DFT results

Calculations on monoclinic VCrP8 [#5] with TPSS (remark: doubtful: it includes the strain energy of another functional's geometry) yield a formation energy of -0.31 eV/atom.

Calculations on monoclinic Ga4B2N3Sb3 [#8] with PBEsol+D3 (remark: doubtful: it includes the strain energy of another functional's geometry) yield a formation energy of 0.04 eV/atom.